First-principles data

GaN(0001) with 75% of the surface Ga atoms terminated by OH and 25% by H$_2$O, after adsorption of 5.7 HCl/nm², surface area of 1.05 nm² per cell by rev-vdW-DF2//r²SCAN+rVV10 (remark: a rebuilt layer, which a real surface needn't reach; the polar slab has an unscreened field; the starting surface has a lower form) → shift of the vacuum level from the unmodified surface, relative to the potential deep in the slab 1.31 eV
bare Si0.5Ge0.5(100), with buckled dimers (p(2×2)), Si atom (bonded to 2 H and 2 I) of intact adsorbed SiH2I2, coverage 0.82 per nm² by r²SCAN ΔSCF on r²SCAN+rVV10 geometries (remark: its lab check passed, but had no case like this; one random arrangement of the alloy; at best metastable, as a reacted form is lower) → initial-state contribution to the Si 2p3/2 core-level shift relative to the substrate peak 1.87 eV
KTaO$_3$ (perovskite, 8 f.u. cell, 4 Nb in place of Ta), one SQS supercell, zero stress, Cc symmetry, a$_{pc}$ ≤ b$_{pc}$ ≤ c$_{pc}$ by r²SCAN+rVV10 (remark: this method missed its lab check; the cell is polar, so this may be a frozen ferroelectric's response; the soft mode is very sensitive to the pseudopotentials) → polar soft-mode frequency ω$_{SM}$ along a 93 cm^-1, soft-mode frequency along the b axis 95 cm^-1, polar soft-mode frequency ω$_{SM}$ along c 95 cm^-1, proportion of the ionic dielectric response along a arising from the soft phonon 0.23, soft-mode fraction of the ionic dielectric constant along b 0.19, c-axis soft-mode contribution normalized to the c-axis ionic dielectric constant 0.19
HfO2 (Pca21), F on O's site next to F on O's site, charge -1, spin 1/2, on the O site with 3 Hf at a mean 2.10 Å and the O site with 4 Hf at a mean 2.18 Å, about C1 symmetry, nucleus: Hf with 6 O at 2.09 to 2.26 Å, 3.19 Å from the atom with the most spin by HSE06 hybrid DFT (remark: hardly checked against measurements for such a metal; this charge is never the stable one; the electron may be partly the host's own; the orbital term is left out, and may be large; the isotropic part lacks core polarization) → ¹⁷⁷Hf Fermi contact hyperfine interaction -32.0 MHz, ¹⁷⁷Hf dipolar HFC A$_{dip}$ (A∥ = A$_{iso}$ + 2A_dip) 6.62 MHz
ruthenium monosilicide (RuSi) (Pm-3m), migration of the vanadium interstitial by PBEsol on r²SCAN geometries (remark: not checked against measurements) → energy of the true interstitial relative to the lowest-energy configuration, in which it occupies a host site 0.03 eV
the aqueous cleavage of the Si-O bond of Si(OH)3-OSn(OH)3 (a cluster model of a silicate of Sn) by acid hydrolysis with H3O⁺, 3 further explicit waters, etchant at 1 mol/L, an alternative to the lowest path found, associative path by ωB97M-V/C-PCM//B3LYP-D4 (remark: this method missed its lab check; the metal has fewer neighbors than in many solids, so may react far more easily than its film; the metal may hold too few waters; forms with a further bridge, which can be much lower, were left out) → activation free energy at 25 °C (largest rise from the reactants or any earlier minimum) 73.2 kJ/mol
titanium trialuminide (TiAl$_3$) (I4/mmm), D022 structure, [100] tensile loading, all other stress components relaxed to zero by r2SCAN meta-GGA → elastic strain energy per atom under a tensile strain of 13.1% 125.8 meV/atom, elastic strain energy per atom under a tensile strain of 13.8% 131.5 meV/atom, elastic strain energy per atom under a tensile strain of 15% 140.1 meV/atom
bare TiN(100), Si atom (in SiH3; bonded to 3 H, and to N of the surface) of reacted SiH3Cl (split into SiH3 (on N and Ti) and Cl (on Ti)), coverage 0.86 per nm² by RPBE ΔSCF on r²SCAN+rVV10 geometries (remark: its lab check passed, but had no case like this; other products may be lower) → BE(Si 2p3/2) relative to the Fermi edge with single-line experimental calibration 101.58 eV
polar orthorhombic ZrO$_2$ (space group 29) with cation-site Gd at 12.5% and compensating O vacancies on 3.12% of the O sublattice, (001) thin film under +2% epitaxial strain, equal biaxial, one Zr$_{28}$Gd$_4$O$_{62}$ SQS supercell, single-domain, Cartesian 1 along the longest lattice vector of the polar cell, 3 along +P with fluorite as the zero of polarization by r2SCAN meta-GGA (remark: not checked against measurements; a more distorted form of the stress-free polar phase is lower) → elastic modulus C11 225 GPa, elastic modulus C22 317 GPa, elastic modulus C33 329 GPa, elastic modulus C23 106 GPa, elastic modulus C13 72 GPa, elastic modulus C12 68 GPa
hydrolysis of the Si–O bond of Si(CH$_3$)$_2$F-OSiH$_3$ (a low-k organosilicate cluster model) in aqueous solution, extra explicit H2O: 3, medium: pure water, mechanism: associative by DLPNO-CCSD(T)/CBS//B3LYP-D4 plus ωB97M-V/SMD solvation (remark: this method missed its lab check) → activation free energy at 25 °C (largest rise from the reactants or any earlier minimum) 105.1 kJ/mol, common logarithm of the transition-state theory (TST) rate per bond per second in pure water at 25 °C -5.6
OH-terminated α-Al$_2$O$_3$(1-102) with 4.1 terminal OH nm⁻² and 4.1 bridging OH nm⁻², band of the O-H stretch of hydrogen-bonded OH bonded to three Al (the higher in wavenumber of 2 such; one mode per cell) at the reacting site after the step O-H* + HfCl4 → O-HfCl3* + HCl, in-plane cell area of 1.2 nm² by rev-vdW-DF2 (remark: not checked against measurements; the product may have lower forms) → integrated IR absorption intensity per cell, polarised along the surface normal 99 km/mol
gallium antimonide (GaSb), Be$_{\mathrm{Ga}}$ center, chemical potentials referenced to the elemental phases by HSE06 hybrid DFT (remark: an unsure finite-size correction; not checked against measurements) → defect formation energy E^f for a mid-gap Fermi level 0.34 eV, preferred defect charge q with the electron chemical potential at mid-gap -1 e, formation energy in the -1 charge state with the Fermi level at the valence band maximum 0.78 eV